Computed values

Task: estimate the r²SCAN+rVV10 result for the (001) surface of Ba6SnO2 in C2/m.
Answer: E_vac − EF 2.72 eV

Task: estimate the DFT (r2SCAN) result for Ti2CO in P4/nmm.
Answer: magnetic moment 0.00 μB/atom